First-principles data

Q: What does DFT-HSE06 give for polar orthorhombic (Pca21) Hf0.5Zr0.5O2 with Y on 6.25% of the cation sites, Ce on 3.12% of the cation sites and compensating vacancies on 1.56% of the O sites (stress-free, one quasi-random Zr15Hf14Y2CeO63 cell)?
A: The tr(ε^S)/3 (static, relative) is 23.5, the ε$_{a}$ at fixed strain (static, long axis) is 20.3, the ε$_{22}$^S (static) is 24.6 and the static dielectric constant along the polar c axis at fixed strain is 25.5.

Task: estimate the r2SCAN+rVV10 result for Ga+Ta co-substituted Hf$_{0.5}$Zr$_{0.5}$O$_{2}$ with the tetragonal P42/nmc structure (cation-site fractions: 6.25% Ga, 6.25% Ta) (stress-free, Hf$_{14}$Zr$_{14}$Ga$_{2}$Ta$_{2}$O$_{64}$ SQS supercell, one configuration) (remark: this method missed its lab check; the tetragonal cell is distorted, and is tetragonal only on average; the cell is held, and may deform if free; functionals disagree widely).
Answer: tr(ε^S)/3 (static, relative) 43.4, smallest principal component of the clamped static dielectric tensor 17.4, middle principal static relative permittivity at fixed strain 53.1 and highest principal static k value at fixed strain 59.6

Task: estimate the DFT (LDA) result for the Ruddlesden-Popper phase Sr$_{3}$Ti$_{2}$O$_{7}$ ((001) film clamped to the lattice of SrMoO3, space group Cmc21, the ideal Ruddlesden-Popper cell's axes a ≤ b, single domain at 0 K and fixed strain) (remark: the same calculation in r2SCAN+rVV10 missed its lab check; functionals give different space groups; the cell is polar, so this may be a frozen ferroelectric's response).
Answer: mean zero-frequency dielectric permittivity ε(0) 141, out-of-plane ε(0) 23.3, static ε$_{r}$ (E ∥ a) 200, static relative permittivity along the b axis 200 and c-axis static κ 23.3

Q: What does r2SCAN+rVV10 with PBEsol's Born charges and ε∞ give for CaTiO$_{3}$ perovskite with 2 Ta on Ti sites and 1 calcium vacancy per 8 f.u. (most stable configuration found, fully relaxed, P1 symmetry, pseudocubic a ≤ b ≤ c, clamped single-domain values at 0 K) (remark: this method missed its lab check; the cell is polar, so this may be a frozen ferroelectric's response; r2SCAN+rVV10 overestimates undoped CaTiO3's permittivity)?
A: The mean zero-frequency dielectric permittivity ε(0) is 92.8, the static ε$_{r}$ (E ∥ a) is 108, the static relative permittivity along the b axis is 117 and the c-axis static κ is 52.7.

Q: What does DFT (LDA) give for orthorhombic Pca2_1 HfO$_{2}$ doped with Si on 6.25% of the cation sites, with uncompensated vacancies on 3.12% of the O sites (stress-free, Hf$_{30}$Si$_{2}$O$_{62}$ SQS supercell, one configuration) (remark: not checked against measurements)?
A: The tr(ε^S)/3 (static, relative) is 22.0, the mean optical dielectric constant is 5.65, the ε$_{a}$ at fixed strain (static, long axis) is 19.2, the ε$_{22}$^S (static) is 23.6 and the static dielectric constant along the polar c axis at fixed strain is 23.1.

Task: estimate the DFT-PBEsol result for Ba-doped SrTiO$_{3}$ perovskite (1 Ba replacing Sr per 4 f.u.) ((111) film at +2% biaxial strain, space group Pm, pseudocubic axes a ≤ b ≤ c, single domain at 0 K and fixed strain) (remark: the same calculation in r2SCAN+rVV10 missed its lab check; for one orientation of the dopants; the cell is polar, so this may be a frozen ferroelectric's response; omits the quantum motion that keeps real SrTiO3 non-polar).
Answer: mean zero-frequency dielectric permittivity ε(0) 82.4, out-of-plane ε(0) 70.2, static ε$_{r}$ (E ∥ a) 63.5, static relative permittivity along the b axis 91.9 and c-axis static κ 91.9

Task: estimate the DFT-r2SCAN result for orthorhombic Pca2_1 HfO$_{2}$:Al (6.25% of cation sites) with compensating vacancies on 1.56% and additional uncompensated vacancies on 1.56% of the O sites (stress-free, Hf$_{30}$Al$_{2}$O$_{62}$ SQS supercell, one configuration) (remark: not checked against measurements).
Answer: tr(ε^S)/3 (static, relative) 22.9, mean optical dielectric constant 4.78, ε$_{a}$ at fixed strain (static, long axis) 19.8, ε$_{22}$^S (static) 23.8 and static dielectric constant along the polar c axis at fixed strain 25.0

Q: What does DFT (LDA) give for P21/c Hf$_{0.5}$Zr$_{0.5}$O$_{2}$ co-doped with 6.25% Gd and 3.12% Ce on the cation sublattice, charge-compensated by vacancies on 1.56% of O sites (stress-free, Zr$_{15}$Hf$_{14}$Gd$_{2}$CeO$_{63}$ SQS supercell, one configuration)?
A: The tr(ε^S)/3 (static, relative) is 18.7, the smallest principal component of the clamped static dielectric tensor is 15.8, the middle principal static relative permittivity at fixed strain is 19.2 and the highest principal static k value at fixed strain is 21.1.

Q: What does DFT-PBEsol give for monoclinic (P21/c) ZrO2 with N on 3.12% of the anion sites and compensating vacancies on 1.56% of the O sites (clamped to the polar phase's (001) plane at 0% biaxial strain, in its own lowest orientation, Zr32O61N2 cell) (remark: not checked against measurements)?
A: The tr(ε^S)/3 (static, relative) is 20.6, the clamped out-of-plane static dielectric constant with the long axis normal to the film and the 2-fold axis in-plane is 17.5, the mean optical dielectric constant is 5.42, the smallest principal component of the clamped static dielectric tensor is 17.3, the middle principal static relative permittivity at fixed strain is 22.1 and the highest principal static k value at fixed strain is 22.5.

Task: estimate the DFT (LDA) result for HfO$_{2}$ with the monoclinic P21/c structure, Al acceptors on 6.25% of the cation sublattice, O-site vacancies (1.56%) providing charge compensation (in-plane lattice fixed to the polar phase's (001) plane at +1% biaxial strain, most stable orientation of this phase, one Hf$_{30}$Al$_{2}$O$_{63}$ special quasirandom structure) (remark: not checked against measurements).
Answer: tr(ε^S)/3 (static, relative) 17.0, static relative permittivity perpendicular to the film, strain fixed, long and twofold axes in-plane 19.6, mean optical dielectric constant 4.86, smallest principal component of the clamped static dielectric tensor 14.3, middle principal static relative permittivity at fixed strain 17.2 and highest principal static k value at fixed strain 19.6

Q: What does r2SCAN+rVV10 with PBEsol's Born charges and ε∞ give for the Ruddlesden-Popper phase Sr$_{2}$TiO$_{4}$ (monodomain epitaxial (001) film, misfit strain -1%, I4/mmm symmetry, a ≤ b in the ideal RP setting, at 0 K and constant strain) (remark: this method missed its lab check)?
A: The mean zero-frequency dielectric permittivity ε(0) is 40.8, the out-of-plane ε(0) is 20.1, the static ε$_{r}$ (E ∥ a) is 51.2, the static relative permittivity along the b axis is 51.2 and the c-axis static κ is 20.1.

Task: estimate the DFT-PBEsol result for Ba-doped polar orthorhombic Hf$_{0.5}$Zr$_{0.5}$O$_{2}$ (Pca2₁) with Ba on 3.12% of cation sites and charge-compensating vacancies on 1.56% of O sites ((111) film, equibiaxial strain -2%, one SQS realization, cell contents Zr$_{16}$Hf$_{15}$BaO$_{63}$) (remark: not checked against measurements).
Answer: tr(ε^S)/3 (static, relative) 23.5, ε$_{zz}$^S (static, z along the film normal) 25.0, mean optical dielectric constant 5.32, ε$_{a}$ at fixed strain (static, long axis) 20.6, ε$_{22}$^S (static) 24.5 and static dielectric constant along the polar c axis at fixed strain 25.5

Q: What does DFT-r2SCAN give for Gd-doped tetragonal (P42/nmc) Hf$_{0.5}$Zr$_{0.5}$O$_{2}$ with Gd on 12.5% of cation sites and compensating vacancies on 3.12% of O sites (in-plane lattice fixed to the polar phase's (111) plane at 0% biaxial strain, most stable orientation of this phase, one Hf$_{14}$Zr$_{14}$Gd$_{4}$O$_{62}$ special quasirandom structure) (remark: the same calculation in r2SCAN+rVV10 missed its lab check; the tetragonal cell is distorted, and is tetragonal only on average; nearer to cubic than to tetragonal)?
A: The tr(ε^S)/3 (static, relative) is 31.0, the static permittivity normal to the film at fixed strain, with its fourfold axis at about 55° to the film's normal is 27.9, the smallest principal component of the clamped static dielectric tensor is 27.1, the middle principal static relative permittivity at fixed strain is 31.3 and the highest principal static k value at fixed strain is 34.7.

Task: estimate the r2SCAN+rVV10 result for monoclinic HfO$_{2}$ (P21/c) missing 1.56% of its O atoms, with the resulting vacancies uncompensated (Hf$_{32}$O$_{63}$ cell at its equilibrium lattice parameters) (remark: not checked against measurements).
Answer: tr(ε^S)/3 (static, relative) 17.3, mean optical dielectric constant 4.73, smallest principal component of the clamped static dielectric tensor 14.1, middle principal static relative permittivity at fixed strain 18.1 and highest principal static k value at fixed strain 19.9

Q: What does DFT-HSE06 give for Tm-doped polar orthorhombic Hf$_{0.5}$Zr$_{0.5}$O$_{2}$ (Pca2₁) with Tm on 18.8% of cation sites and charge-compensating vacancies on 4.69% of O sites (stress-free, Hf$_{13}$Zr$_{13}$Tm$_{6}$O$_{61}$ SQS supercell, one configuration) (remark: the polar phase is strongly distorted)?
A: The tr(ε^S)/3 (static, relative) is 24.1, the ε$_{a}$ at fixed strain (static, long axis) is 20.8, the ε$_{22}$^S (static) is 24.1 and the static dielectric constant along the polar c axis at fixed strain is 27.3.

Task: estimate the DFT-PBEsol result for Dy-doped polar orthorhombic Hf$_{0.5}$Zr$_{0.5}$O$_{2}$ (Pca2₁) with Dy on 18.8% of cation sites and charge-compensating vacancies on 4.69% of O sites (stress-free, Hf$_{13}$Zr$_{13}$Dy$_{6}$O$_{61}$ SQS supercell, one configuration) (remark: the polar phase is strongly distorted; a more distorted form of the stress-free polar phase is lower).
Answer: tr(ε^S)/3 (static, relative) 28.0, ε$_{a}$ at fixed strain (static, long axis) 24.1, ε$_{22}$^S (static) 26.8 and static dielectric constant along the polar c axis at fixed strain 33.2

Task: estimate the DFT-PBEsol result for (Zn, Sb) co-doped anatase TiO$_{2}$ (1 Zn_Ti + 2 Sb_Ti in 8 f.u.) (most stable of the configurations tested, unstressed P2 structure, axes as in ideal anatase with a ≤ b, single-domain constant-strain values at 0 K) (remark: the same calculation in r2SCAN+rVV10 missed its lab check).
Answer: mean zero-frequency dielectric permittivity ε(0) 28.5, static ε$_{r}$ (E ∥ a) 32.9, static relative permittivity along the b axis 32.9 and c-axis static κ 19.6

Q: What does DFT-r2SCAN give for polar orthorhombic (Pca21) Hf0.5Zr0.5O2 with Al on 6.25% of the cation sites, Y on 6.25% of the cation sites and compensating vacancies on 3.12% of the O sites (stress-free, one quasi-random Hf14Zr14Al2Y2O62 cell)?
A: The tr(ε^S)/3 (static, relative) is 26.6, the ε$_{a}$ at fixed strain (static, long axis) is 20.8, the ε$_{22}$^S (static) is 26.9 and the static dielectric constant along the polar c axis at fixed strain is 32.1.

Task: estimate the r2SCAN+rVV10 result for germanium-doped ZrO$_{2}$, monoclinic P21/c polymorph, 6.25% cation-site doping (in-plane lattice fixed to the polar phase's (001) plane at +2% biaxial strain, most stable orientation of this phase, one Zr$_{30}$Ge$_{2}$O$_{64}$ special quasirandom structure) (remark: not checked against measurements).
Answer: tr(ε^S)/3 (static, relative) 20.1, static relative permittivity perpendicular to the film, strain fixed, long and twofold axes in-plane 22.4, mean optical dielectric constant 4.82, smallest principal component of the clamped static dielectric tensor 17.3, middle principal static relative permittivity at fixed strain 20.6 and highest principal static k value at fixed strain 22.4

Q: What does DFT-PBEsol give for Mg-doped tetragonal (P42/nmc) HfO$_{2}$ with Mg on 6.25% of cation sites and compensating vacancies on 3.12% of O sites (in-plane lattice fixed to the polar phase's (001) plane at 0% biaxial strain, most stable orientation of this phase, one Hf$_{30}$Mg$_{2}$O$_{62}$ special quasirandom structure) (remark: the same calculation in r2SCAN+rVV10 missed its lab check; the tetragonal cell is distorted, and is tetragonal only on average)?
A: The tr(ε^S)/3 (static, relative) is 35.2, the clamped out-of-plane static dielectric constant with the c axis lying in the film plane is 38.6, the smallest principal component of the clamped static dielectric tensor is 20.3, the middle principal static relative permittivity at fixed strain is 35.4 and the highest principal static k value at fixed strain is 49.8.

Task: estimate the DFT-PBEsol result for ZrO$_{2}$ with the monoclinic P21/c structure, Ga acceptors on 6.25% of the cation sublattice, O-site vacancies (1.56%) providing charge compensation (in-plane lattice fixed to the polar phase's (001) plane at 0% biaxial strain, most stable orientation of this phase, one Zr$_{30}$Ga$_{2}$O$_{63}$ special quasirandom structure) (remark: not checked against measurements).
Answer: tr(ε^S)/3 (static, relative) 20.5, clamped out-of-plane static dielectric constant with the long axis normal to the film and the 2-fold axis in-plane 17.4, mean optical dielectric constant 5.25, smallest principal component of the clamped static dielectric tensor 17.1, middle principal static relative permittivity at fixed strain 21.9 and highest principal static k value at fixed strain 22.5

Task: estimate the DFT-PBEsol result for tetragonal ZrO$_{2}$ (P42/nmc) whose cation sites are 6.25% La and 6.25% Gd and whose O sites are 3.12% vacant for charge compensation (stress-free, Zr$_{28}$La$_{2}$Gd$_{2}$O$_{62}$ SQS supercell, one configuration) (remark: the same calculation in r2SCAN+rVV10 missed its lab check).
Answer: tr(ε^S)/3 (static, relative) 37.2, smallest principal component of the clamped static dielectric tensor 26.4, middle principal static relative permittivity at fixed strain 36.8 and highest principal static k value at fixed strain 48.5

Task: estimate the DFT-HSE06 result for ZrO$_{2}$ with the monoclinic P21/c structure, Yb acceptors on 6.25% of the cation sublattice, O-site vacancies (1.56%) providing charge compensation (stress-free, Zr$_{30}$Yb$_{2}$O$_{63}$ SQS supercell, one configuration).
Answer: tr(ε^S)/3 (static, relative) 19.0, smallest principal component of the clamped static dielectric tensor 16.2, middle principal static relative permittivity at fixed strain 19.7 and highest principal static k value at fixed strain 21.1

Task: estimate the DFT-PBEsol result for perovskite-type CaTiO$_{3}$ co-doped on the Ti sublattice with 1 Ga and 1 Nb per 8 formula units (most stable configuration found, fully relaxed, P1 symmetry, pseudocubic a ≤ b ≤ c, clamped single-domain values at 0 K) (remark: the same calculation in r2SCAN+rVV10 missed its lab check; functionals disagree on how polar it is; the cell is polar, so this may be a frozen ferroelectric's response; r2SCAN+rVV10 overestimates undoped CaTiO3's permittivity).
Answer: mean zero-frequency dielectric permittivity ε(0) 180, static ε$_{r}$ (E ∥ a) 114, static relative permittivity along the b axis 318 and c-axis static κ 107

Q: What does DFT-PBEsol give for TiO$_{2}$ (anatase, 8 f.u. cell, 2 Hf in place of Ti) (one quasi-random supercell, fully relaxed lattice, P$\bar{1}$ symmetry, parent anatase axes a ≤ b, monodomain response at 0 K and fixed strain) (remark: the same calculation in r2SCAN+rVV10 missed its lab check; functionals give different space groups)?
A: The mean zero-frequency dielectric permittivity ε(0) is 65.0, the static ε$_{r}$ (E ∥ a) is 117, the static relative permittivity along the b axis is 53.9 and the c-axis static κ is 24.3.

Q: What does DFT-PBEsol give for TiO$_{2}$ (anatase, 8 f.u. cell, 1 Hf in place of Ti) ((101) film at -2% biaxial strain, space group Cm, the ideal anatase cell's axes, single domain at 0 K and fixed strain) (remark: the same calculation in r2SCAN+rVV10 missed its lab check; the cell is polar, so this may be a frozen ferroelectric's response)?
A: The mean zero-frequency dielectric permittivity ε(0) is 47.5, the out-of-plane ε(0) is 73.6, the static ε$_{r}$ (E ∥ a) is 70.8, the static relative permittivity along the b axis is 45.3 and the c-axis static κ is 26.3.

Task: estimate the DFT-PBEsol result for monoclinic (P21/c) ZrO2 with La on 6.25% of the cation sites and compensating vacancies on 1.56% of the O sites, with the dopants filling adjacent cation planes in turn, normal to the polar phase's b axis (stress-free, Zr30La2O63 cell).
Answer: tr(ε^S)/3 (static, relative) 21.5, smallest principal component of the clamped static dielectric tensor 17.9, middle principal static relative permittivity at fixed strain 22.7 and highest principal static k value at fixed strain 24.1

Q: What does DFT-PBEsol give for monoclinic (P21/c) HfO2 with Sc on 6.25% of the cation sites and F on 3.12% of the anion sites (stress-free, one quasi-random Hf30Sc2O62F2 cell)?
A: The tr(ε^S)/3 (static, relative) is 17.9, the smallest principal component of the clamped static dielectric tensor is 14.9, the middle principal static relative permittivity at fixed strain is 18.6 and the highest principal static k value at fixed strain is 20.2.

Q: What does DFT-PBEsol give for monoclinic (P21/c) Hf0.5Zr0.5O2 with Lu on 18.8% of the cation sites and compensating vacancies on 4.69% of the O sites (stress-free, one quasi-random Hf13Zr13Lu6O61 cell)?
A: The tr(ε^S)/3 (static, relative) is 18.7, the smallest principal component of the clamped static dielectric tensor is 16.6, the middle principal static relative permittivity at fixed strain is 18.9 and the highest principal static k value at fixed strain is 20.5.

Task: estimate the DFT (LDA) result for P42/nmc tetragonal ZrO$_{2}$ containing 9.38% silicon on the metal sites (stress-free, Zr$_{29}$Si$_{3}$O$_{64}$ SQS supercell, one configuration) (remark: the same calculation in r2SCAN+rVV10 missed its lab check; the cell is held, and may deform if free).
Answer: tr(ε^S)/3 (static, relative) 31.9, smallest principal component of the clamped static dielectric tensor 28.4, middle principal static relative permittivity at fixed strain 31.4 and highest principal static k value at fixed strain 35.8

Task: estimate the r2SCAN+rVV10 result for HfO$_{2}$ with the monoclinic P21/c structure, Sr acceptors on 3.12% of the cation sublattice, O-site vacancies (1.56%) providing charge compensation (in-plane lattice fixed to the polar phase's (001) plane at -3% biaxial strain, most stable orientation of this phase, one Hf$_{31}$SrO$_{63}$ special quasirandom structure) (remark: not checked against measurements).
Answer: tr(ε^S)/3 (static, relative) 16.5, clamped out-of-plane static dielectric constant with the long axis normal to the film and the 2-fold axis in-plane 14.7, mean optical dielectric constant 4.59, smallest principal component of the clamped static dielectric tensor 14.2, middle principal static relative permittivity at fixed strain 17.3 and highest principal static k value at fixed strain 18.1

Q: What does r2SCAN+rVV10 with PBEsol's Born charges and ε∞ give for rutile TiO$_{2}$ with 2 Y_Ti and 1 V_O per 12-f.u. cell (minimum-energy configuration among those tried, relaxed to σ = 0, SG P1, ideal rutile axes a ≤ b, one domain, 0 K, constant strain) (remark: this method missed its lab check; the rutile cell can't hold a distortion that may lower it; functionals disagree on whether it's polar; the soft mode is very sensitive to the pseudopotentials; the cell is polar, so this may be a frozen ferroelectric's response; undoped rutile TiO2 comes out much too soft)?
A: The mean zero-frequency dielectric permittivity ε(0) is 45.7, the static ε$_{r}$ (E ∥ a) is 41.5, the static relative permittivity along the b axis is 45.5 and the c-axis static κ is 50.2.